First-principles data

Q: What does r²SCAN+rVV10 give for ZrC (110) covered by Mo (110)?
A: The spacing is 1.68 Å.

Q: What does r²SCAN+rVV10 give for TiSi₂ (010) [Cmcm] deposited on orthorhombic GeAsSe (001)?
A: The shortest distance across is 2.59 Å and the interface dipole is -0.79 eV.